Task: estimate the r2SCAN result for the (001) surface plane of Ni<sub>4</sub>Sn<sub>6</sub>Y (I-42m, #121) (13.9-Å-thick slab).
Answer: average nearest-neighbor distance 2.580 Å, slab thickness between the outermost nuclei 13.57 Å and minimum atomic pair distance r<sub>min</sub> 2.454 Å

Q: What does r2SCAN give for the (001) surface plane of NiRhY<sub>4</sub> (C2/c, #15) (10.1-Å-thick slab)?
A: The average nearest-neighbor distance is 2.699 Å, the slab thickness between the outermost nuclei is 8.650 Å and the minimum atomic pair distance r<sub>min</sub> is 2.576 Å.

Task: estimate the r2SCAN result for the (11-20) surface plane of Co<sub>2</sub>NiRu (P-6m2, #187) (7.7-Å-thick slab).
Answer: average nearest-neighbor distance 2.415 Å, slab thickness between the outermost nuclei 6.501 Å and minimum atomic pair distance r<sub>min</sub> 2.355 Å

Task: estimate the PBEsol result for the (110) surface of KFe2Se3 (Cmcm) (6.9 Å film).
Answer: average nearest-neighbor distance 2.410 Å, slab thickness between the outermost nuclei 5.598 Å and minimum atomic pair distance r<sub>min</sub> 2.227 Å

Q: What does r2SCAN give for the (110) surface plane of Hf<sub>3</sub>Pd<sub>5</sub> (P4/mmm, #123) (7.2-Å-thick slab)?
A: The average nearest-neighbor distance is 2.702 Å, the slab thickness between the outermost nuclei is 4.750 Å and the minimum atomic pair distance r<sub>min</sub> is 2.660 Å.

Task: estimate the r2SCAN result for the (110) surface of Nb2WMo (F-43m) (4.5 Å film).
Answer: average nearest-neighbor distance 2.602 Å, slab thickness between the outermost nuclei 2.424 Å and minimum atomic pair distance r<sub>min</sub> 2.547 Å

Q: What does PBEsol give for a slab model of the (11-20) surface of BaGa<sub>2</sub>LaPd<sub>2</sub> (~9 Å thick, outermost Ga replaced by Pb)?
A: The average nearest-neighbor distance is 2.761 Å, the vertical distance between the top and bottom atoms is 8.038 Å and the first-neighbor distance from a substitutional site to the film's host atoms is 2.745 Å.

Q: What does r2SCAN give for the (11-20) surface plane of CaRh<sub>4</sub>Sn<sub>2</sub>Y (P-6m2, #187) (4.4-Å-thick slab)?
A: The average nearest-neighbor distance is 2.648 Å, the slab thickness between the outermost nuclei is 2.724 Å and the minimum atomic pair distance r<sub>min</sub> is 2.602 Å.

Task: estimate the r2SCAN result for the (11-20) surface plane of OSc<sub>2</sub>Zr (P6<sub>3</sub>/mmc, #194) (7.9-Å-thick slab).
Answer: average nearest-neighbor distance 2.360 Å, slab thickness between the outermost nuclei 6.338 Å and minimum atomic pair distance r<sub>min</sub> 2.060 Å

Task: estimate the PBEsol result for the (101) surface plane of AlAu<sub>8</sub> (I4/mmm, #139) (3.6-Å-thick slab).
Answer: average nearest-neighbor distance 2.663 Å, slab thickness between the outermost nuclei 2.457 Å and minimum atomic pair distance r<sub>min</sub> 2.598 Å

Q: What does r2SCAN give for the (11-20) surface plane of Mo<sub>6</sub>Ta<sub>2</sub>Ti (P-31m, #162) (7.7-Å-thick slab)?
A: The average nearest-neighbor distance is 2.544 Å, the slab thickness between the outermost nuclei is 6.124 Å and the minimum atomic pair distance r<sub>min</sub> is 2.473 Å.

Q: What does r2SCAN give for the (010) surface plane of Cu<sub>2</sub>NiSc<sub>3</sub> (Cmmm, #65) (20.2-Å-thick slab)?
A: The average nearest-neighbor distance is 2.698 Å, the slab thickness between the outermost nuclei is 18.01 Å and the minimum atomic pair distance r<sub>min</sub> is 2.618 Å.

Task: estimate the r2SCAN result for the (100) surface plane of C<sub>4</sub>MoTi<sub>3</sub> (I4/mmm, #139) (10.7-Å-thick slab).
Answer: average nearest-neighbor distance 2.091 Å, slab thickness between the outermost nuclei 8.712 Å and minimum atomic pair distance r<sub>min</sub> 1.958 Å

Task: estimate the r2SCAN result for the (110) surface plane of Ag<sub>2</sub>PdY<sub>3</sub> (P4/mmm, #123) (10.0-Å-thick slab).
Answer: average nearest-neighbor distance 2.933 Å, slab thickness between the outermost nuclei 7.767 Å and minimum atomic pair distance r<sub>min</sub> 2.827 Å

Q: What does PBEsol give for the (100) surface plane of Co<sub>3</sub>GeNiSi (Pmn2<sub>1</sub>, #31) (7.4-Å-thick slab)?
A: The average nearest-neighbor distance is 2.308 Å, the slab thickness between the outermost nuclei is 5.964 Å and the minimum atomic pair distance r<sub>min</sub> is 2.259 Å.

Task: estimate the r2SCAN result for the (10-10) surface plane of N<sub>2</sub>ScY (R-3m, #166) (4.8-Å-thick slab).
Answer: average nearest-neighbor distance 2.076 Å, slab thickness between the outermost nuclei 4.050 Å and minimum atomic pair distance r<sub>min</sub> 2.000 Å